- α-cristobalite SiO2(101) surface with 4.9 single silanol groups per nm², band of the antisymmetric C-H stretch of CH3 bonded to N (the higher in wavenumber of 2 such; one mode per cell) at the reacting site after the step O-HfCl3* + MeNH2 → O-HfCl2(NHMe)* + HCl (earlier: HfCl4 binds at O-H and loses Cl as HCl), in-plane cell area of 1.6 nm²: r²SCAN+rVV10 (remark: the product may have lower forms) ⟨d⟩ of the stretching bonds 1.091 Å, longitudinal interatomic force constant (Cartesian IFC) of the bond 30.2 eV/Å²
- Si diffusion along the Σ5 (001) twist grain boundary in fcc Ir: GGA-PBEsol (remark: the same calculation in r2SCAN missed its lab check; may depend on the cell's width) silicon interstitial or interstitialcy migration barrier in the [310] direction 2.48 eV, silicon interstitial or interstitialcy migration barrier in the [-130] direction 2.48 eV
- B migration along a Σ3 [1-10](112) symmetric tilt boundary of bcc-W: RPBE (remark: the same calculation in r2SCAN missed its lab check) energy difference between substitutional B and the most stable state of B there 1.48 eV
- monoclinic HfO2 (P2_1/c), substitutional Mn on the Hf site, charge state -2, 5 unpaired electrons, free-carrier scattering neglected, defect concentration 1 × 10²⁰ cm⁻³: PBEsol (partly with r²SCAN force constants) + T-matrix and Boltzmann transport (remark: the same calculation in r2SCAN missed its lab check on dopants that give free carriers; the defect's scattering is probably a little low; leaves out scattering by the defect's spin or reorientation; the host's anharmonic force constants fit less well than usual) defect contribution to the mean phonon scattering rate at 1.5 THz 4.5 ns⁻¹, defect contribution to the mean phonon scattering rate at 2 THz 15 ns⁻¹, defect contribution to the mean phonon scattering rate at 3 THz 43 ns⁻¹, defect contribution to the mean phonon scattering rate at 4 THz 56 ns⁻¹, defect contribution to the mean phonon scattering rate at 6 THz 51 ns⁻¹, defect contribution to the mean phonon scattering rate at 8 THz 93 ns⁻¹
- GaAs, Si–vacancy defect pair (Si(Ga)–V(As)), minimum-energy configuration at every charge state: HSE (remark: the pair may not be bound) min eig(P_ij), elastic dipole tensor, q = +2, E_F − E_VBM = 0 (positive for expansion) 1.8 eV, intermediate principal value of the force dipole tensor (elastic dipole, positive for dilation of the crystal) in the +2 charge state, E_F at the valence band top 1.8 eV, largest principal value of the elastic dipole tensor in charge state +2 with the Fermi level at the VBM (positive for lattice expansion) 3.0 eV
- step RhCl(PF3)2* + B* → Rh(PF3)2* + BCl* on Rh(111) with a preadsorbed B coverage of 23.5 nm⁻², in-plane cell area 1.57 nm²: harmonic transition-state theory on r²SCAN+rVV10//rev-vdW-DF2 (remark: the same calculation in rev-vdW-DF2 missed its lab check on clean surfaces' barriers; the surface itself rearranges; a bond is so stretched that an adsorbate may be little more than its pieces; the layer rearranges into a higher form than its reference, and a lower one may exist; it may split as it lands; the layer has a lower arrangement that the search missed; the barrier may be far too high, as the path may not begin at the reactant's lowest pose; the search may have missed a lower arrangement of the layer; the slab's lower magnetic state isn't used; may be too fast, as any rise to the separated fragments isn't counted) log10 of the forward rate constant in site⁻¹ s⁻¹ at 200 °C and unit coverages -0.7, log10 of the forward rate constant in site⁻¹ s⁻¹ at 300 °C and unit coverages 1.6, log10 of the forward rate constant in site⁻¹ s⁻¹ at 400 °C and unit coverages 3.3
- β-Si3N4(0001) with 6.0 NH2/nm² and 6.0 NH/nm², loss peak (mostly the antisymmetric N-H stretch of hydrogen-bonded NH2 bonded to Hf and Si) in the infrared difference spectrum (after less before, reacting groups only, field normal to the surface, 20 cm-1 line width) of the step N-HfCl3* + N2H4 → N-HfCl2(NHNH2)* + HCl (earlier: HfCl4 binds at N-H and loses Cl as HCl), in-plane cell area of 1.5 nm²: r²SCAN+rVV10 (remark: not checked against measurements; the product may have lower forms) lost infrared intensity, normalised to one cell and quoted for a single line of matching height 24 km/mol
- Mo replacing Co at the coincident-site interface formed by Si-terminated CoSi2(111) and N-terminated WC-type TaN(0001), one solute atom per 0.86 nm², with TaN strained -2.2% and -2.2% to fit a 7:12 surface-cell match at 10.9° rotation: r²SCAN (remark: this method missed its lab check; an idealized interface, with no sites tried inside the TaN; a lower structure may exist; the clean interface may be only metastable; the conductor would break within itself first; the fracture surfaces are metastable) solute-induced change in the work of separation per solute atom in the Rice-Wang model, solute on the TaN side after fracture (negative = embrittling) 0.14 eV, change in work of separation per unit area, solute on the TaN fracture surface 0.03 J m-2